DFT results

- aqueous cleavage of the Si-F bond of Si(OSiH3)3-F (a cluster model of fluorinated SiO2) by water, 3 further explicit waters, in pure water, associative path: r²SCAN-D4/SMD//B3LYP-D4 (remark: this method missed its lab check; in ωB97M-V/SMD it lies below a neighboring minimum, so is no barrier from that side) relative Gibbs energy of the third transition state (hydrogen transfer, 25 °C, separated reactants = 0) 45.1 kJ mol⁻¹
- the aqueous cleavage of the Si-N bond of Si(NHSiH3)2F-NHSiH3 (a cluster model of silicon nitride) by NH2OH (by its O), 3 further explicit waters, etchant at 1 mol/L, associative path: PBE0-D3(BJ)/SMD//B3LYP-D4 (remark: this method missed its lab check) Gibbs free energy change from the isolated reactants to transition state 3 (silicon–nitrogen bond scission) at 25 °C 45.1 kJ mol⁻¹, relative Gibbs energy of the post-reaction complex (25 °C, separated reactants as zero) 1.2 kJ mol⁻¹
- aqueous cleavage of the Ti-N bond of Ti(OH)3-NHTi(OH)3 (a cluster model of the oxidised surface of a nitride of Ti) by NH2OH (by its O), 3 further explicit waters, etchant at 1 mol/L, a path on which the metal first binds the new group: r²SCAN-D4/SMD//B3LYP-D4 (remark: this method missed its lab check; no saddle was found, so a constrained structure stands in for it; includes the metal's uptake of water; the metal may hold too few waters; forms with a further bridge, which can be much lower, were left out) Gibbs free energy change from the isolated reactants to transition state 3 (titanium–nitrogen bond scission) at 25 °C -15.0 kJ mol⁻¹
- the aqueous cleavage of the Ge-H bond of GeH(GeH3)(OH)-H (a cluster model of germanium) by F⁻, 3 further explicit waters, etchant at 1 mol/L, associative path: PBE0-D3(BJ)/SMD//B3LYP-D4 (remark: this method missed its lab check; in ωB97M-V/SMD it lies below a neighboring minimum, so is no barrier from that side) relative Gibbs energy of the third transition state (hydrogen transfer, 25 °C, separated reactants = 0) 132.5 kJ mol⁻¹